r²SCAN gives the C_{O}–Cu_{i} pair in monoclinic HfO2 (P2_1/c) (charge state 0, 4-fold coordinated O site, C1 symmetry) a C-Cu bond distance at the defect site of 1.859 Å and a net integrated spin magnetization of 1 μ_B.